Task: estimate the DFT-PBEsol result for rhombohedral Y4S [No. 166].
Answer: density of states within about 0.2 eV of the Fermi energy 1.122 states/eV per atom